Calculated properties

formula; space group; case; theory; highest r2SCAN+U+V on-site magnetic moment [μ_B]
AlMn2AgTe4; C2; element: Mn; r²SCAN+U+V (U and V by linear response); 4.53
Cu3Cr2F17; C2/m; element: Cr; r²SCAN+U+V (U and V by linear response); 1.61